Computed values

## Li2BeI4 [Pnma], (211) surface
r2SCAN+rVV10 results
remark: perhaps lowered by a distortion
specific surface energy: 0.24 J m-2